Relaxed structures from a DFT study of interstitial Cu at the Ga core of the Lomer edge dislocation in GaAs (F-43m)

They can include metastable forms and reference structures, such as a clean host or a free molecule. Learned potentials proposed many of the starting structures, and made any amorphous part.

The defect in the dipole's cell (As280CuGa280, charge +3), relaxed in r2SCAN:
561
Lattice="19.9079 -20.1493 -2.0116 19.9108 20.1493 1.9971 0 0 16.0337" pbc="T T T"
Ga 19.929 -18.005 -0.013
As 22.021 -16.566 -0.019
As 18.056 -16.506 -0.013
Ga 24.425 -12.285 -0.024
Ga 20.438 -12.249 -0.016
Ga 16.545 -12.133 -0.009
Ga 12.628 -11.965 -0.003
As 26.502 -10.887 -0.025
As 22.451 -10.815 -0.018
As 10.611 -10.657 0
As 14.635 -10.665 -0.007
As 18.531 -10.748 -0.011
Ga 8.623 -6.655 0.009
Ga 12.599 -6.658 0.002
Ga 16.503 -6.551 0.001
Ga 20.393 -6.487 -0.012
Ga 24.394 -6.478 -0.015
Ga 28.475 -6.389 -0.017
Ga 32.575 -6.388 -0.016
As 10.612 -5.34 0.011
As 6.725 -5.194 0.017
As 14.503 -5.204 0.013
As 18.378 -5.048 -0.012
As 22.336 -5.033 -0.011
As 26.368 -4.982 -0.013
As 34.681 -4.98 -0.015
As 30.525 -4.862 -0.015
Ga 9.387 -1.222 0.002
Ga 11.819 -1.207 -0.005
Ga 5.526 -0.822 -0.011
Ga 15.697 -0.814 -0.006
Ga 1.514 -0.745 -0.005
Ga 19.717 -0.747 -0.006
Ga 23.748 -0.701 -0.008
Ga 37.301 -0.7 -0.017
Ga 27.83 -0.622 -0.01
Ga 33.218 -0.62 -0.015
As 19.522 -19.404 1.991
Ga 18.278 -15.093 1.992
Ga 22.237 -15.144 1.986
As 20.312 -13.669 1.988
As 24.32 -13.735 1.98
As 16.467 -13.507 1.996
Ga 18.543 -9.359 1.994
Ga 22.466 -9.374 1.989
Ga 26.506 -9.403 1.986
Ga 10.611 -9.318 2.005
Ga 14.634 -9.323 1.998
As 8.601 -8.001 2.008
As 12.624 -8.005 2.002
As 16.587 -7.927 1.998
As 20.485 -7.905 1.993
As 24.473 -7.937 1.989
As 28.514 -7.887 1.988
Ga 10.607 -4.013 2.019
Ga 6.853 -3.825 2.026
Ga 14.383 -3.844 2.022
Ga 18.204 -3.652 1.992
Ga 22.159 -3.606 1.994
Ga 26.239 -3.527 1.991
Ga 34.814 -3.525 1.989
Ga 30.526 -3.369 1.99
As 8.81 -2.461 2.039
As 12.425 -2.481 2.015
As 5.093 -2.214 1.99
As 16.151 -2.243 1.974
As 20.075 -2.155 1.996
As 24.079 -2.12 1.995
As 36.972 -2.118 1.987
As 28.233 -2.024 1.993
As 32.817 -2.023 1.989
Ga 8.14 1.902 1.982
Ga 13.053 1.955 1.962
Ga 4.027 2.093 1.993
Ga 17.198 2.093 1.995
Ga 21.207 2.145 1.999
Ga 25.139 2.208 1.998
Ga 35.908 2.209 1.988
Ga 28.792 2.688 1.995
Ga 32.255 2.69 1.994
As 10.595 3.089 1.978
As 6.211 3.465 1.985
As 15.012 3.471 1.991
As 19.111 3.584 2.003
As 23.078 3.644 2.001
As 26.772 3.944 1.998
As 34.275 3.945 1.992
As 30.523 4.289 1.995
Ga 8.585 7.723 1.977
Ga 12.62 7.7 1.998
Ga 16.705 7.867 1.997
Ga 20.698 7.905 2.001
Ga 24.59 8.019 2.001
Ga 28.505 8.184 1.999
As 10.61 9.229 1.992
As 14.618 9.249 1.999
As 18.683 9.336 2
As 22.606 9.407 2.001
As 26.5 9.487 2.002
Ga 24.636 13.607 2.009
Ga 16.748 13.673 1.997
Ga 20.753 13.672 1.998
As 18.805 15.12 1.996
As 22.765 15.114 1.994
As 13.633 0.508 3.935
Ga 19.911 -18.006 3.996
As 21.989 -16.561 3.991
As 18.045 -16.505 3.996
Ga 20.44 -12.25 3.994
Ga 24.428 -12.289 3.99
Ga 16.547 -12.133 4
Ga 12.629 -11.966 4.006
As 26.509 -10.896 3.99
As 22.453 -10.817 3.993
As 10.611 -10.658 4.009
As 14.636 -10.665 4.003
As 18.533 -10.748 3.999
Ga 8.623 -6.663 4.015
Ga 12.605 -6.669 4.007
Ga 16.519 -6.564 4.002
Ga 20.397 -6.489 3.998
Ga 24.397 -6.479 3.995
Ga 28.476 -6.389 3.993
Ga 32.576 -6.388 3.992
As 10.615 -5.356 4.011
As 6.719 -5.207 4.011
As 14.517 -5.224 4.009
As 18.384 -5.05 4.002
As 22.34 -5.034 3.998
As 26.37 -4.982 3.995
As 34.681 -4.98 3.993
As 30.525 -4.862 3.994
Ga 11.886 -1.239 4.047
Ga 15.835 -0.933 4.015
Ga 5.497 -0.831 3.994
Ga 19.741 -0.757 4.002
Ga 1.503 -0.746 4.003
Ga 23.757 -0.704 4
Ga 37.297 -0.7 3.991
Ga 27.834 -0.622 3.998
Ga 33.217 -0.62 3.994
As 7.658 0.539 3.993
As 3.629 0.692 3.996
As 17.605 0.692 4.003
As 21.619 0.745 4.002
As 25.641 0.822 4.001
As 35.41 0.823 3.991
As 29.283 1.352 3.999
As 31.767 1.354 3.998
Ga 10.529 4.634 3.959
Ga 6.363 4.912 3.987
Ga 14.825 4.923 3.979
Ga 18.89 5.01 4.003
Ga 22.855 5.058 4.005
Ga 26.679 5.315 4.002
Ga 34.365 5.316 3.996
Ga 30.522 5.588 3.999
As 8.537 6.223 3.978
As 12.619 6.176 4.003
As 16.796 6.412 4.003
As 20.817 6.482 4.005
As 24.666 6.643 4.004
As 28.514 6.852 4.002
As 32.529 6.852 3.998
Ga 10.614 10.735 3.997
Ga 14.631 10.745 4
Ga 18.674 10.78 4.004
Ga 22.598 10.798 4.006
Ga 26.502 10.83 4.007
As 16.665 12.212 4.002
As 24.554 12.231 4.006
As 12.624 12.262 4
As 20.656 12.252 4.003
Ga 18.988 16.549 4
Ga 22.956 16.521 3.997
As 21.069 18 3.996
Ga 9.379 -1.147 4.06
Cu 11.422 1.152 4.972
As 10.339 3.052 5.91
As 19.527 -19.404 6.001
Ga 18.281 -15.092 6.001
Ga 22.242 -15.144 5.998
As 20.316 -13.669 6
As 24.329 -13.738 5.997
As 16.469 -13.506 6.005
Ga 18.544 -9.358 6.004
Ga 22.468 -9.374 5.999
Ga 26.507 -9.405 5.995
Ga 10.612 -9.318 6.014
Ga 14.635 -9.322 6.008
As 8.6 -8.003 6.018
As 12.625 -8.005 6.013
As 16.588 -7.927 6.008
As 20.486 -7.905 6.004
As 24.475 -7.938 5.999
As 28.515 -7.888 5.995
Ga 10.62 -4.028 6.014
Ga 14.409 -3.879 6.015
Ga 6.841 -3.839 6.01
Ga 18.217 -3.658 6.015
Ga 22.165 -3.607 6.004
Ga 26.241 -3.528 6.001
Ga 34.814 -3.525 5.998
Ga 30.528 -3.368 5.998
As 8.806 -2.495 6.016
As 12.46 -2.523 6.033
As 16.163 -2.259 6.047
As 5.096 -2.211 6.007
As 20.084 -2.157 6.009
As 24.083 -2.12 6.005
As 36.972 -2.118 5.996
As 28.235 -2.024 6.002
As 32.817 -2.023 5.998
Ga 8.015 1.943 5.991
Ga 3.98 2.094 6.004
Ga 17.281 2.084 6.019
Ga 21.236 2.141 6.01
Ga 25.15 2.207 6.007
Ga 35.902 2.208 5.996
Ga 28.796 2.688 6.004
Ga 32.255 2.69 6.002
As 6.117 3.486 5.997
As 15.147 3.523 6.014
As 19.16 3.593 6.012
As 23.096 3.646 6.01
As 26.778 3.945 6.006
As 34.272 3.946 6.001
As 30.524 4.29 6.004
Ga 8.593 7.708 5.997
Ga 12.624 7.699 5.997
Ga 16.703 7.866 6.009
Ga 20.697 7.903 6.011
Ga 24.589 8.018 6.01
Ga 28.505 8.183 6.008
As 10.612 9.225 6
As 14.619 9.249 6.004
As 18.682 9.334 6.009
As 22.605 9.405 6.01
As 26.499 9.486 6.01
Ga 24.629 13.6 6.01
Ga 16.748 13.674 6.005
Ga 20.753 13.673 6.007
As 18.804 15.12 6.004
As 22.765 15.116 6.004
Ga 13.544 1.746 6.058
Ga 19.932 -18.005 8.005
As 22.025 -16.567 8
As 18.059 -16.506 8.005
Ga 24.43 -12.287 8.001
Ga 20.441 -12.249 8.004
Ga 16.547 -12.132 8.01
Ga 12.63 -11.965 8.015
As 26.515 -10.902 7.994
As 22.455 -10.816 8.004
As 10.612 -10.657 8.019
As 14.636 -10.664 8.013
As 18.534 -10.748 8.009
Ga 8.623 -6.661 8.022
Ga 12.604 -6.667 8.018
Ga 16.518 -6.564 8.014
Ga 20.399 -6.489 8.011
Ga 24.398 -6.479 8.004
Ga 28.477 -6.39 8
Ga 32.576 -6.389 8
As 10.615 -5.354 8.019
As 6.721 -5.203 8.012
As 14.516 -5.225 8.025
As 18.386 -5.053 8.022
As 22.341 -5.034 8.009
As 26.371 -4.982 8.004
As 34.682 -4.98 8.002
As 30.526 -4.862 8.002
Ga 9.396 -1.201 8.012
Ga 11.839 -1.226 8.016
Ga 5.522 -0.823 8.014
Ga 19.741 -0.755 8.016
Ga 1.51 -0.746 8.014
Ga 23.759 -0.703 8.011
Ga 37.299 -0.7 8.001
Ga 27.835 -0.622 8.007
Ga 33.218 -0.62 8.003
As 7.701 0.525 7.992
As 3.641 0.689 8.009
As 17.611 0.683 8.026
As 21.622 0.744 8.015
As 25.643 0.822 8.012
As 35.412 0.823 8.001
As 29.284 1.351 8.008
As 31.769 1.354 8.007
Ga 10.596 4.564 8
Ga 6.374 4.906 8.007
Ga 14.844 4.922 8.043
Ga 18.895 5.009 8.02
Ga 22.857 5.058 8.015
Ga 26.68 5.315 8.011
Ga 34.367 5.316 8.005
Ga 30.523 5.588 8.009
As 8.575 6.176 7.987
As 12.637 6.167 7.988
As 16.806 6.416 8.019
As 20.821 6.483 8.017
As 24.668 6.644 8.014
As 28.516 6.852 8.012
As 32.531 6.852 8.008
Ga 10.616 10.733 8.004
Ga 14.631 10.744 8.008
Ga 18.675 10.78 8.012
Ga 22.598 10.798 8.014
Ga 26.502 10.829 8.016
As 16.665 12.212 8.009
As 24.554 12.231 8.013
As 12.625 12.262 8.007
As 20.656 12.252 8.011
Ga 18.989 16.55 8.009
Ga 22.959 16.524 8.009
As 21.07 18.001 8.006
Ga 15.773 -0.872 8.059
As 13.591 0.451 8.097
As 19.533 -19.403 10.009
Ga 18.285 -15.092 10.009
Ga 22.252 -15.144 10.005
As 20.322 -13.671 10.007
As 24.342 -13.745 10.001
As 16.471 -13.507 10.014
Ga 18.543 -9.358 10.014
Ga 22.468 -9.374 10.009
Ga 26.51 -9.408 10
Ga 10.611 -9.317 10.024
Ga 14.634 -9.321 10.018
As 8.601 -7.999 10.026
As 12.624 -8.004 10.023
As 16.587 -7.927 10.02
As 20.486 -7.905 10.016
As 24.477 -7.94 10.006
As 28.516 -7.889 10.003
Ga 10.614 -4.019 10.021
Ga 14.396 -3.858 10.023
Ga 6.84 -3.845 10.02
Ga 18.204 -3.646 10.028
Ga 22.161 -3.604 10.013
Ga 26.24 -3.527 10.009
Ga 34.814 -3.525 10.006
Ga 30.527 -3.369 10.007
As 8.792 -2.495 10.009
As 12.446 -2.507 10.027
As 5.098 -2.212 10.015
As 20.079 -2.155 10.021
As 24.081 -2.12 10.014
As 36.973 -2.118 10.005
As 28.234 -2.024 10.011
As 32.818 -2.023 10.007
Ga 8.154 1.892 10.004
Ga 13.074 1.915 10.042
Ga 4.033 2.092 10.012
Ga 17.206 2.092 10.024
Ga 21.211 2.144 10.018
Ga 25.141 2.208 10.016
Ga 35.91 2.209 10.005
Ga 28.794 2.689 10.012
Ga 32.257 2.691 10.011
As 10.617 3.06 10.007
As 6.221 3.458 10.007
As 15.016 3.459 10.027
As 19.116 3.585 10.023
As 23.081 3.644 10.02
As 26.773 3.944 10.015
As 34.277 3.946 10.009
As 30.524 4.289 10.013
Ga 8.602 7.695 9.998
Ga 12.623 7.692 10.001
Ga 16.71 7.869 10.021
Ga 20.699 7.905 10.021
Ga 24.59 8.018 10.019
Ga 28.506 8.184 10.017
As 10.614 9.221 10.004
As 14.62 9.246 10.008
As 18.686 9.338 10.019
As 22.606 9.407 10.019
As 26.5 9.487 10.02
Ga 24.632 13.601 10.016
Ga 16.748 13.673 10.013
Ga 20.753 13.673 10.015
As 18.805 15.12 10.013
As 22.766 15.116 10.013
As 16.155 -2.244 10.056
Ga 19.935 -18.004 12.013
As 22.029 -16.567 12.007
As 18.061 -16.507 12.012
Ga 24.434 -12.291 12.005
Ga 20.442 -12.249 12.012
Ga 16.547 -12.132 12.018
Ga 12.629 -11.964 12.023
As 26.514 -10.897 12.004
As 22.457 -10.819 12.009
As 10.611 -10.656 12.028
As 14.635 -10.664 12.022
As 18.533 -10.747 12.018
Ga 8.623 -6.658 12.031
Ga 12.601 -6.66 12.025
Ga 16.511 -6.557 12.022
Ga 20.393 -6.484 12.02
Ga 24.395 -6.477 12.01
Ga 28.476 -6.39 12.008
Ga 32.576 -6.39 12.008
As 10.613 -5.347 12.027
As 6.717 -5.206 12.024
As 14.512 -5.215 12.03
As 18.38 -5.047 12.03
As 22.338 -5.033 12.016
As 26.369 -4.982 12.012
As 34.681 -4.981 12.01
As 30.525 -4.863 12.01
Ga 9.396 -1.231 12.027
Ga 11.831 -1.233 12.031
Ga 5.531 -0.824 12.019
Ga 15.7 -0.823 12.035
Ga 1.517 -0.744 12.021
Ga 19.717 -0.747 12.022
Ga 23.749 -0.701 12.018
Ga 37.303 -0.7 12.009
Ga 27.831 -0.622 12.015
Ga 33.219 -0.62 12.011
As 7.729 0.519 12.012
As 13.499 0.518 12.035
As 3.654 0.692 12.016
As 17.577 0.691 12.027
As 21.605 0.746 12.022
As 25.635 0.822 12.02
As 35.415 0.823 12.009
As 29.283 1.351 12.016
As 31.768 1.354 12.015
Ga 10.617 4.623 12
Ga 6.397 4.904 12.01
Ga 14.834 4.912 12.025
Ga 18.889 5.011 12.025
Ga 22.854 5.059 12.024
Ga 26.679 5.316 12.02
Ga 34.369 5.316 12.014
Ga 30.524 5.588 12.017
As 8.58 6.195 12.005
As 12.65 6.197 12.012
As 16.799 6.409 12.022
As 20.818 6.482 12.025
As 24.667 6.643 12.023
As 28.515 6.852 12.021
As 32.531 6.852 12.016
Ga 10.617 10.732 12.011
Ga 14.631 10.742 12.014
Ga 18.677 10.782 12.022
Ga 22.6 10.8 12.022
Ga 26.503 10.831 12.024
As 16.665 12.211 12.017
As 24.555 12.233 12.02
As 12.625 12.261 12.014
As 20.658 12.253 12.02
Ga 18.988 16.549 12.018
Ga 22.959 16.524 12.018
As 21.07 18.001 12.015
As 19.532 -19.402 14.016
Ga 18.284 -15.093 14.017
Ga 22.25 -15.144 14.011
As 20.321 -13.672 14.014
As 24.339 -13.744 14.008
As 16.47 -13.508 14.021
Ga 18.537 -9.354 14.022
Ga 22.466 -9.374 14.012
Ga 26.504 -9.4 14.006
Ga 10.611 -9.313 14.032
Ga 14.63 -9.318 14.025
As 8.601 -7.995 14.036
As 12.621 -7.998 14.031
As 16.581 -7.92 14.029
As 20.484 -7.906 14.019
As 24.471 -7.935 14.012
As 28.514 -7.887 14.012
Ga 10.614 -4.019 14.034
Ga 6.834 -3.852 14.035
Ga 14.392 -3.854 14.033
Ga 18.183 -3.628 14.026
Ga 22.154 -3.603 14.02
Ga 26.236 -3.527 14.017
Ga 34.814 -3.525 14.014
Ga 30.526 -3.369 14.015
As 8.785 -2.505 14.031
As 12.443 -2.505 14.043
As 5.099 -2.213 14.021
As 16.128 -2.215 14.035
As 20.069 -2.15 14.025
As 24.075 -2.119 14.021
As 36.973 -2.117 14.013
As 28.231 -2.024 14.018
As 32.817 -2.023 14.015
Ga 8.173 1.909 14.011
Ga 13.045 1.919 14.021
Ga 4.04 2.095 14.019
Ga 17.188 2.101 14.025
Ga 21.203 2.146 14.025
Ga 25.137 2.209 14.024
Ga 35.911 2.21 14.013
Ga 28.792 2.689 14.02
Ga 32.256 2.691 14.019
As 10.611 3.093 14.005
As 6.228 3.46 14.013
As 14.998 3.462 14.025
As 19.108 3.584 14.028
As 23.076 3.643 14.027
As 26.771 3.944 14.023
As 34.277 3.945 14.017
As 30.523 4.289 14.021
Ga 8.601 7.707 14.01
Ga 12.629 7.711 14.016
Ga 16.708 7.865 14.024
Ga 20.699 7.906 14.028
Ga 24.591 8.02 14.027
Ga 28.506 8.185 14.025
As 10.615 9.229 14.016
As 14.625 9.254 14.02
As 18.684 9.336 14.025
As 22.607 9.409 14.028
As 26.5 9.488 14.029
Ga 24.63 13.599 14.026
Ga 16.746 13.672 14.022
Ga 20.753 13.674 14.024
As 18.804 15.119 14.021
As 22.766 15.115 14.021
As 7.721 0.524 16.011
As 13.494 0.532 16.027
As 3.65 0.693 16.022
As 17.576 0.694 16.028
As 21.604 0.747 16.029
As 25.634 0.822 16.027
As 35.414 0.823 16.017
As 29.282 1.351 16.024
As 31.767 1.353 16.023
Ga 10.612 4.629 16.001
Ga 6.394 4.908 16.015
Ga 14.832 4.918 16.018
Ga 18.887 5.01 16.03
Ga 22.853 5.059 16.031
Ga 26.678 5.315 16.027
Ga 34.368 5.316 16.021
Ga 30.523 5.587 16.025
As 8.576 6.202 16.016
As 12.647 6.201 16.021
As 16.798 6.411 16.029
As 20.816 6.481 16.032
As 24.666 6.643 16.03
As 28.514 6.851 16.028
As 32.531 6.851 16.024
Ga 10.616 10.736 16.022
Ga 14.631 10.744 16.027
Ga 18.676 10.781 16.029
Ga 22.603 10.803 16.033
Ga 26.504 10.834 16.033
As 16.665 12.212 16.027
As 24.558 12.238 16.035
As 12.625 12.263 16.025
As 20.657 12.252 16.027
Ga 18.988 16.549 16.025
Ga 22.959 16.524 16.025
As 21.071 18.002 16.022
